Simulation summary

[r²SCAN] orthorhombic Ag₅Sn₃ in Cmcm: magnetization M = 0.0 Bohr magnetons per atom
[a learned potential, harmonic, on a structure that the potential relaxed and DFT didn't] C2F6 in C2/m: frequency of the softest zone-centre optic mode with a machine-learning interatomic potential (negative when imaginary) = 25 cm^-1, ML-potential frequency of the top Gamma-point phonon excluding the LO shift = 1448 cm^-1, lowest vibrational wavenumber among modes that double the unit cell (machine-learned force field, negative when imaginary) = 9 cm^-1, imaginary soft-mode frequency from an ML potential (most negative value, 0 if none) = 0 cm^-1, MLIP maximum phonon frequency = 1449 cm^-1, MLIP-predicted mean phonon wavenumber = 558 cm^-1
[r²SCAN+rVV10] tetragonal La₅As₄Br in I4/m: volume = 29 Å³ per atom
[r²SCAN] tetragonal Cu₂MnAlSe₄ in I4̄: photon-energy span of the optically clear window above the lowest-lying plasmon mode = 0.00 eV, photon-energy span of the hyperbolic band = 0.00 eV, chroma √(a*² + b*²) = 13, L* value = 50, CIELAB a* = -3, CIE b* = -12
[G0W0 from r²SCAN, with spin-orbit coupling where it matters, averaged at 300 K, over all directions] lanarkite-type dilead molybdate: G₀W₀ mean hole effective mass mh* = 2.51 m_0
[r²SCAN+U+rVV10] TiNb3O6 in R-3, (10-11) surface: E_vac − E_VBM = 4.6 eV
[G0W0 from r²SCAN, with spin-orbit coupling where it matters, averaged at 300 K, over all directions] monoclinic AgHgSbSe₂ in P2₁/m: average electron effective mass (G0W0) = 0.363 m_0
[HSE] orthorhombic NaHgBr₃ in Pnma: calculated lowest direct bandgap = 3.27 eV
[r²SCAN] orthorhombic K₂Cd₃GeAs₄ in Ibam: volume = 27 Å³ per atom
[GGA-PBEsol] orthorhombic HfPtGe in Pnma: bulk modulus K = 194 GPa
[r²SCAN] pyrite-type magnesium fluoride: r2SCAN-BTE κl ∥ a at room temperature = 9.76 W/(m K), lattice thermal cond. κ_latt ∥ b (T = 300 K, r2SCAN, Boltzmann eq.) = 9.76 W/(m K), c-axis phonon thermal conductivity κph at room temperature (Boltzmann transport equation, r²SCAN meta-GGA) = 9.76 W/(m K), phonon mean free path at 50% cumulative lattice thermal conductivity at room temperature (BTE, r2SCAN) = 8.8 nm, lattice contribution to the thermal conductivity at room temperature (directional average, single isotope per element, r2SCAN + BTE) = 9.86 W/(m K), fractional four-phonon contribution to the inverse lifetime of heat-carrying phonons at room temperature from Boltzmann transport theory at the r2SCAN level = 6.3 %; vs measured: MgF2 (P42/mnm): thermal conductivity 21 W/(m K) (single crystal, in the basal plane), thermal conductivity 0.21 W/(cm K), or 21 W/(m K) (single crystal, along c, at 273 or 293 K)
[GW (G0W0 from r²SCAN)] rhombohedral ErSiO in R3̄m, start: r²SCAN (remark: 4f levels left out): calculated VBM–CBM gap = 1.4 eV
[r²SCAN] orthorhombic Ta₃O₇F in Cmmm: calculated VBM–CBM gap = 2.8 eV
[r²SCAN+U] Ba2MnV2O8(OH) in P21/m: calculated VBM–CBM gap = 1.0 eV
[r²SCAN] hexagonal PdBi in P6₃/mmc: intraband plasma energy at the r2SCAN level = 7.05 eV, r2SCAN resistivity of a square wire of width 8 nm at room temperature = 23.4 μΩ·cm, phonon contribution to the resistivity at 77 K (Ziman formula, r2SCAN meta-GGA) = 2.48 μΩ·cm, τ_Drude (300 K, r2SCAN) = 8.8 fs, r2SCAN phonon-limited TCR at room temperature = 0.341 % per K, electrical resistivity anisotropy ratio (max/min) = 1.28
[r²SCAN] orthorhombic ordered Mg₀.₂₅Zn₀.₇₅O in Pmn2₁, (210) face: surface energy per unit area = 1.2 J/m^2